Computed values

Crystal & Space group & Case & Theory & Remark & Result \\
\hline
Al$_4$Sb$_3$As & P$\bar{4}$3m, No. 215 & substitutional Y impurity at the Al site, atomically ordered alloy & r²SCAN+rVV10 & - & Bader charge on Y for defect charge state q = 0 1.75 e \\
($\bar{1}$11) face of monoclinic-phase HfO$_2$ hydroxylated to 2.3 terminal and 2.3 bridging OH nm⁻² with 2.3 coadsorbed H$_2$O nm⁻² & - & Cl atom (bonded to Mo) of intact adsorbed MoO2Cl2, areal coverage of 0.76 per square nanometer & HSE06 ΔSCF on r²SCAN+rVV10 geometries & not checked against measurements; a bond of the surface opens & Cl 2p3/2 core-level shift (CLS) from the line of Cl bound to Mo in gas-phase MoO$_2$Cl$_2$ -2.73 eV \\
dangling bond on Si bonded to two O and one Ge, near the interface between SiO$_2$ and the underlying Ge(001) & - & 1.1 Å into the amorphous SiO2 from interface 2, total charge 0, reaction: Si• + NH3 → Si-NH2 + H & HISS & one path at one site in one model; the bonds that change differ from those named; the released atom ends up bonded, not free; an end point may not be fully relaxed; more than one step, with one saddle converged; the path dips below its end; the products have a lower arrangement; not checked against measurements & reverse activation energy 0.43 eV \\
silicon (100) surface in the 2×1 reconstruction with one fluorine atom bonded to each dimer atom & - & C atom (in C4H10Al; bonded to 2 H, C and Al; one of 2 alike) of reacted AlEt3 (split into C4H10AlF (with F from the slab, on F) and C2H5 (on Si)), areal coverage of 0.85 per square nanometer & HSE06 ΔSCF on r²SCAN+rVV10 geometries & not checked against measurements; other products may be lower & binding-energy shift ΔE$_B$ of the C 1s level relative to C with 2 H, C and Al as neighbors in gaseous Et3Al -0.39 eV \\
F-covered α-cristobalite SiO$_2$(101) (F coverage = 4.9 nm⁻²) & - & Sn atom (bonded to 4 N) of intact adsorbed Sn(NMe2)4, areal coverage of 0.61 per square nanometer & PBEsol ΔSCF on r²SCAN+rVV10 geometries & its lab check passed, but had no case like this; its calibration, in a metal, may not carry over & Sn 3d5/2 BE (vs. E$_{vac}$ of the adsorbate-free surface, one-point calibration to experiment) 492.46 eV \\
gaseous Ge(OH)(OiPr) & - & name: hydroxo(isopropoxo)germanium & binary-encounter-Bethe (BEB) theory on Hartree-Fock orbitals with an ωB97M-V threshold & this method missed its lab check & maximum total electron-impact ionization cross section 13.9 Å² \\
Ti on Se's site in free-standing monolayer InSe & - & - & dielectric-dependent range-separated hybrid r²SCAN & the defect holds the carrier little better than the perfect sheet does; the same atoms are lower as another defect; such values missed their lab check & (2+/+) thermodynamic transition level above the valence band edge -0.07 eV; (2+/+) thermodynamic transition level below the conduction band edge 3.25 eV; CTL (+2/+1) w.r.t. vacuum -7.02 eV \\
clean Ru(10$\bar{1}$0) single-crystal surface & - & ordered monolayer of the carboxylic acid C13H26O2 (R-COOH → RCOO* + ½ H2, R = dodecyl), packing density 4.36 molecules/nm², 1 per supercell & rev-vdW-DF2 & this kind of calculation missed its lab check; such changes were mostly too negative & Φ$_{coated}$ − Φ$_{uncoated}$ -1.41 eV \\
W2N & I41/amd & Sn migration by the interstitial mechanism & r2SCAN meta-GGA & - & net atomic charge of Sn from Bader analysis, lowest-energy state -0.30 e; local magnetic moment on Sn in the most stable configuration 0 μ_B; relaxation volume in the lowest-energy state 29.3 Å³; shortest Sn-W distance in the lowest-energy state 2.45 angstrom; shortest Sn-N distance in the lowest-energy state 2.83 angstrom \\
GaP & - & complex formed by a substitutional Mg impurity at the Ga site and a vacancy on the P sublattice, charge -3, spin 1/2, about Cs symmetry, nucleus: P with 4 Ga at 2.35 to 2.45 Å, 2.45 Å from the atom with the most spin, mean of 2 alike & PBEsol on HSE06 geometries & the isotropic part lacks core polarization; in a test radical the isotropic part was over 25% off the all-electron value & isotropic hfcc a(³¹P) 33.1 MHz; ³¹P dipolar HFC A$_{dip}$ (A∥ = A$_{iso}$ + 2A_dip) 4.23 MHz \\
wurtzite-phase ZnO in which selenium occupies 4.17% of the anion positions & - & stress-free Zn$_{48}$O$_{46}$Se$_2$ supercell, coherent polarization reversal via the layered hexagonal structure & r²SCAN+rVV10 & - & anion switching displacement relative to the cations (mean) 1.265 angstrom; mean effective charge of an anion over its switching displacement -1.98 e \\
abstraction reaction Nb(CH$_3$O)$_5$ + OH → Nb(CH$_3$O)$_4$(HCHO) + H$_2$O in the gas phase & - & - & r²SCAN-D4//ωB97X-D3(BJ) & the same calculation in ωB97M-V missed its lab check on activation energies & 298 K activation enthalpy for the doublet channel measured from the separated-reactant asymptote -98.5 kJ mol⁻¹ \\